First-principles data

binary-encounter-Bethe (BEB) theory on G0W0 levels//ωB97X-D3(BJ) predicts that gaseous AlMe3(OMe2) (name: (dimethyl ether)trimethylaluminium) (remark: not checked against measurements) has a k<sub>iz</sub> (Maxwellian, T<sub>e</sub> = 2 eV) of 5.8e-16 m³/s, a k<sub>iz</sub> (Maxwellian, T<sub>e</sub> = 3 eV) of 4.6e-15 m³/s, a k<sub>iz</sub> (Maxwellian, T<sub>e</sub> = 5 eV) of 2.9e-14 m³/s and a k<sub>iz</sub> (Maxwellian, T<sub>e</sub> = 10 eV) of 1.5e-13 m³/s. r2SCAN gives an O atom (bonded to 3 Zn; 2.94 Å from the defect) at interstitial H (charge +1; as a hydroxyl; nearest metals Zn at 2.3 Å, Zn at 2.4 Å, In at 2.7 Å, Zn at 2.9 Å and Zn at 3.2 Å) in amorphous InZnO_x (In/Zn = 1/3) (remark: not checked against measurements; a learned potential made the glass; includes a lasting rearrangement of the glass; without the cell's charged background, about 0.2 eV higher per unit of positive charge; with the core hole its sign may differ) an O 1s BE shift (initial state only) vs. mean O BE of the defect-free film of -0.39 eV and an initial-state O 1s core-level shift (CLS) from the same atom's binding energy in the pristine structure of 0.26 eV.